{"formula": "NaAg3O2 (010)", "sg": "Ibam", "case": "outermost layer half a plane of Ag, subsurface O", "xc": "r²SCAN", "outer atoms move out from slab middle (Ag) [Å]": -0.90}
{"formula": "YPd2Ge", "sg": "Pnma", "case": "(100) surface, ending in Y over Ge", "xc": "r²SCAN", "outer atoms move out from slab middle (Y) [Å]": -0.28}
{"formula": "rubidium pentasulfide (011)", "sg": "P212121", "case": "outermost layer Rb (out of Rb2S2), subsurface half a plane of S, RbS2 (out of Rb2S2) and S", "xc": "r2SCAN+rVV10", "outer atoms move out from slab middle (Rb) [Å]": -0.23}
{"formula": "HoNiAl2 (100)", "sg": "Cmcm", "case": "outermost layer HoNiAl2, subsurface HoNiAl2", "xc": "r²SCAN", "outer atoms move out from slab middle (Ho) [Å]": -0.05, "outer atoms move out from slab middle (Ni) [Å]": -0.07, "outer atoms move out from slab middle (Al) [Å]": 0.02}
{"formula": "SnTaS2 (10-10)", "sg": "P63/mmc", "case": "outermost layer Ta, subsurface Sn2S4", "xc": "r²SCAN", "outer atoms move out from slab middle (Ta) [Å]": -0.03}
{"formula": "YbCu", "sg": "Pnma", "case": "(100) surface, ending in Cu over Yb", "xc": "r²SCAN", "outer atoms move out from slab middle (Cu) [Å]": -0.24}
{"formula": "Ti2B3", "sg": "Cmcm", "case": "(110) surface, ending in Ti over Ti and B", "xc": "r²SCAN", "outer atoms move out from slab middle (Ti) [Å]": -0.16}
{"formula": "CrVO4-type iron phosphate (111)", "case": "outermost layer half a plane of Fe, subsurface O", "xc": "r2SCAN+U", "outer atoms move out from slab middle (Fe) [Å]": -0.85}
{"formula": "La6SnP4", "sg": "Cmcm", "case": "(010) surface, ending in Sn (out of LaSn) over 2 La, La (out of LaSn) and 2 P", "xc": "r2SCAN+rVV10", "outer atoms move out from slab middle (Sn) [Å]": -0.41}
{"formula": "BiGaO3", "sg": "Pcca", "case": "(001) surface, ending in half a plane of O over Ga", "xc": "r²SCAN", "outer atoms move out from slab middle (O) [Å]": -0.14}
{"formula": "CsSbClF3 (101)", "sg": "I-42m", "case": "outermost layer half a plane of F, subsurface half a plane of F and F", "xc": "r²SCAN", "outer atoms move out from slab middle (F) [Å]": -0.15}
{"formula": "SrAgP (10-12)", "sg": "P63/mmc", "case": "outermost layer AgP, subsurface 2 Sr", "xc": "r²SCAN", "outer atoms move out from slab middle (Ag) [Å]": -0.10, "outer atoms move out from slab middle (P) [Å]": -0.23}
{"formula": "BaZn2Si2O7 (110)", "sg": "Cmcm", "case": "outermost layer 2 O, subsurface Si", "xc": "r²SCAN", "outer atoms move out from slab middle (O) [Å]": -0.17}
{"formula": "lithiowodginite (LiTa3O8)", "case": "(010)-oriented surface, outermost layer 2 O, subsurface 2 O and 2 Ta", "xc": "r²SCAN", "outer atoms move out from slab middle (O) [Å]": 0.61}
{"formula": "rhodonite (MnSiO3)", "sg": "P-1", "case": "(1-11) surface, ending in O (out of MnO2) over Mn (out of MnSiO2), O (out of MnO), Mn (out of MnO), SiO2 (out of MnSiO2), O, MnO (out of MnO2) and MnSiO", "xc": "r2SCAN+U", "outer atoms move out from slab middle (O) [Å]": -0.10}
{"formula": "hcp Gd", "sg": "P63/mmc", "case": "(10-10) surface, ending in Gd over Gd", "xc": "r²SCAN", "outer atoms move out from slab middle (Gd) [Å]": -0.13}
{"formula": "TlFe2S3 (100)", "sg": "P21/m", "case": "outermost layer S, subsurface Tl", "xc": "r²SCAN", "outer atoms move out from slab middle (S) [Å]": -0.03}
{"formula": "vanadium dioxide (110)", "sg": "I4/m", "case": "outermost layer O, subsurface V", "xc": "r2SCAN+U", "outer atoms move out from slab middle (O) [Å]": 0.07}
{"formula": "ScAu4 (110)", "sg": "I4/m", "case": "outermost layer Au, subsurface Au and Sc", "xc": "r²SCAN", "outer atoms move out from slab middle (Au) [Å]": -0.09}
{"formula": "zinc selenide (110)", "sg": "Fm-3m", "case": "outermost layer ZnSe, subsurface ZnSe", "xc": "r²SCAN", "outer atoms move out from slab middle (Zn) [Å]": -0.24, "outer atoms move out from slab middle (Se) [Å]": 0.12}
{"formula": "Ba3SiS5 (100)", "sg": "Pnma", "case": "outermost layer Ba, subsurface S and 2 S", "xc": "r2SCAN+rVV10", "outer atoms move out from slab middle (Ba) [Å]": -0.35}
{"formula": "SmIrSb (001)", "sg": "Pnma", "case": "outermost layer IrSb, subsurface Sm", "xc": "r²SCAN", "outer atoms move out from slab middle (Ir) [Å]": -0.40, "outer atoms move out from slab middle (Sb) [Å]": 0.09}
{"formula": "NbPtSi (100)", "sg": "Pnma", "case": "outermost layer Nb, subsurface Pt", "xc": "r²SCAN", "outer atoms move out from slab middle (Nb) [Å]": -0.38}
{"formula": "La2Co3 (001)", "sg": "Cmce", "case": "outermost layer half a plane of Co, subsurface La", "xc": "r²SCAN", "outer atoms move out from slab middle (Co) [Å]": -0.94}